DFT (r2SCAN) predicts that Tl₂Sb₂O(PO₄)₂ (space group Pbcn, no. 60) has a cell volume per atom of 18.6 Å³/atom.

r2SCAN+rVV10 predicts that Rh₂Te₅ (space group P1̄, no. 2) has a ΔH_f of -0.41 eV atom⁻¹.

DFT (r2SCAN) gives Cu₃Se₂S₂ (space group I2₁3, no. 199) a total magnetic moment per atom of 0.00 μB/atom.

r2SCAN+U predicts that BiMnSnO₅ (space group Pbam, no. 55) (temperature: 300) (remark: without scattering by spins) has a largest eigenvalue of κ_lat (r2SCAN+U, phonon BTE, T = 300 K) of 3.09 W/(m K), an orientation-averaged κ_ph at 300 K with all elements monoisotopic (Boltzmann transport, r2SCAN with a Hubbard U correction) of 2.75 W/(m K), a BTE-calculated LTC along the a axis at 300 K using r2SCAN+U of 2.21 W/(m K), a lattice thermal conductivity along the b axis at 300 K (BTE, r2SCAN+U) of 3.09 W/(m K) and a phonon thermal conductivity in the c direction at 300 K from the BTE with r2SCAN+U force constants of 2.85 W/(m K).

r2SCAN+U gives BaNi2F6 (space group Pnma) a ΔH_f of -2.93 eV atom⁻¹.

DFT (r2SCAN) predicts that Cu₂SnSe₂Br₂ (space group R3̄m, no. 166) has a rigidity modulus of 10 GPa and a Young's modulus of 26 GPa.

DFT (r2SCAN) predicts that Pt2TiO6 (space group P-31m) has a rigidity modulus of 114 GPa and a Young's modulus of 296 GPa.

DD-r2SCANH with spin-orbit coupling predicts that MgSb₂(BF₄)₂F₆ (space group R3, no. 146) has a lowest direct band-to-band transition energy minus band gap in DD-r2SCANH of 0.03 eV.

DFT (r2SCAN) predicts that Sc₂AsS (space group I4₁/amd, no. 141) has a cell volume per atom of 19.1 Å³/atom.

DFT (r2SCAN) gives Hf₄CN₃ (space group Cmmm, no. 65) a minimum plasma energy over polarizations of 6.53 eV, an intermediate principal plasma energy normalized to the largest of 0.94, a solar absorptivity of a planar surface of 19 %, a visible light transmittance of a film 10 nm thick of 70 %, a negative of the ratio of the real to the imaginary part of the permittivity at 532 nm of 2.87 and a R at 532 nm of 79 %.

r2SCAN+U gives CuGa₂O₄ (space group I4₁/amd, no. 141) a B_0 of 188 GPa.

hybrid DFT (HSE06) gives SrTaNbO₄ (space group Pmc2₁, no. 26) a calculated smallest direct band-gap energy E_g,dir of 2.43 eV, a density of 7.58 g/cm3 and a formation energy with respect to competing phases of 69 meV/atom.

r2SCAN+U gives K₂ZnV₂O₇ (space group C2/c, no. 15) a calculated bandgap energy of 3.61 eV.

DFT (r2SCAN) gives Ni3P-type Ta₃Ge a ΔH_f of -0.31 eV atom⁻¹.

DFT (r2SCAN) gives MnTcN (space group P6₃mc, no. 186) a maximum atomic magnetic moment μ_max of 3.18 Bohr magnetons, a magnetic polarization J of 0.00 T and a ferromagnetic stabilization energy relative to the lowest competing magnetic order of -292 meV per magnetic atom.

r2SCAN+rVV10 predicts that Cs₃In₁₃As₁₀ (space group R3m, no. 160) has a total magnetic moment per atom of 0.00 μB/atom.